formula & symmetry & functional & remark & magnetic moment [μB/atom] \\
\hline
Pr$_2$GeS & P4/mmm, tetragonal & r2SCAN & 4f moments left out & 0.00 \\
Rb$_4$LuBi(IO$_3$)$_{10}$ & C2, monoclinic & r2SCANh & - & 0.00 \\
CaPd$_3$Ge$_2$ & C2/m, monoclinic & r2SCAN & - & 0.00 \\
Ca$_2$CuAg & Amm2, orthorhombic & PBEsol & - & 0.00 \\
Hf$_3$BeN & Cmcm, orthorhombic & r2SCAN & - & 0.00 \\
Sc$_3$Mo$_2$Si$_3$ & P6$_3$/mcm, hexagonal & r2SCAN & - & 0.00 \\
LaMg9Pd3 & C2/m & r2SCAN & - & 0.00 \\
BaRh$_2$Si$_9$ & C2/c, monoclinic & HSEsol & - & 0.00 \\
CdGa$_2$SnN$_4$ & I-42m, tetragonal & r2SCAN & - & 0.00 \\
Nb$_3$Si$_2$ & P4/mbm, tetragonal & r2SCAN+rVV10 & - & 0.00 \\
Sc$_2$NbCrC$_3$ & Cmcm, orthorhombic & r2SCAN & - & 0.00 \\
CrAl$_7$ & Fm-3m, cubic & revTPSS & - & 0.41 \\